First-principles data

- CsSiH (P21/m): HSE03 calculated smallest direct gap 1.433 eV
- Co2FeNi4Pt (Pmmm, #47): DFT (r2SCAN) speed of sound (longitudinal, polycrystalline) 5.489 km/s, polycrystalline transverse sound velocity 2.821 km/s, Debye temperature from elastic constants 417.3 K
- MoPb3S6Se2 (C2/m, #12): DFT (r2SCAN) calculated E_gap 0.00 eV
- samarium oxyfluoride (R-3m, #166): SOGGA net magnetic moment μ 1.67 μ_B/atom